Calculated properties

Compound	Case	Functional	Mean bond length ⟨d(Zn–O)⟩ [Å]	Mean bond length ⟨d(Zn–S)⟩ [Å]	Smallest intermolecular C–H separation [Å]	Shortest intermolecular hydrogen–hydrogen contact distance [Å]	Smallest intermolecular S–H separation [Å]	Smallest intermolecular Zn–C separation [Å]
solid Zn(C14H28N3OS)2 (C14H28N3OS has SMILES CC(C)N(C(=O)N=C([S-])N(C(C)C)C(C)C)C(C)C)	molecular crystal, space group P21, 2 formula units per primitive cell	rev-vdW-DF2	1.994	2.269	2.54	2.19	2.92	4.13